A neutral H interstitial in Ca2PdAu in P4/mmm (32-atom cell, from the pure elements) was studied in TM (remark: doubtful: it includes the strain energy of another functional's geometry), where its formation energy equals -0.4 eV.